DFT results

Task: estimate the TPSS result for the tetragonal SnGeSeTe (110) surface [P4mm] (11.8 Å film) (remark: doubtful: it includes the strain energy of another functional's geometry).
Answer: E_surf 0.1 J m⁻²

Q: What does GGA-PBE give for a neutral missing K atom in tetragonal NbTaK2O6 [P4/mmm] (30-atom cell, from the pure elements) (remark: doubtful: it includes the strain energy of another functional's geometry)?
A: The formation energy E_f is 4.0 eV.

Task: estimate the GGA-PBE result for a 2D sheet of WNbS4.
Answer: unit-cell edge length a 3.276 Å, length of lattice vector b 5.685 Å, mean nearest-neighbour (NN) spacing 2.432 Å, geometric thickness (center to center of the outermost atoms) 3.143 Å and average bond length from Nb to its 6 closest atoms 2.469 Å

Task: estimate the GGA-PBE result for the (11-20) surface of wurtzite InN [P63mc] (7.2 Å film).
Answer: E_surf 1.2 J m⁻²

Q: What does GGA-PBE give for the trigonal ordered Cd0.25Zn0.75O (11-20) surface [P3m1] (6.7 Å film)?
A: The electron affinity (EA) is 4.8 eV.

Task: estimate the HSE06@PBE result for the (110) surface of SnS2 [I-42d] (6.1 Å film).
Answer: computed E_gap 2.0 eV
In experiments on bulk SnS2 (P-3m1), the band gap is 2.28 eV (single crystal, 300 K, indirect, XPS and IPES).

Task: estimate the GGA-PBE result for the trigonal Cd2CaAs2 (11-20) surface [P-3m1] (8.7 Å film) (remark: doubtful: it includes the strain energy of another functional's geometry).
Answer: E_surf 0.6 J m⁻²

Task: estimate the HSE06 result for the (11-20) surface of Mg4SiGe [R-3m] (4.5 Å film).
Answer: IP 4.0 eV